DFT results

Task: estimate the r2SCAN+rVV10 result for a shorted capacitor of polar (Pca21) Hf0.5Zr0.5O2 (001) between Mo(110) electrodes (8 cation planes thick, ordered alloy, bcc Mo strained to fit the film, abrupt single-domain model, polarization counted from cubic fluorite, with Ti in place of the metal of the electrode's first plane at its top interface, polarized toward the top interface) (remark: not checked against measurements; a band edge is near the Fermi level in r2SCAN+rVV10, so carriers may spill into the film; electrons in the film probably pin an interface's barrier).
Answer: top-interface electron Schottky barrier shift with respect to the unmodified interface -1.19 eV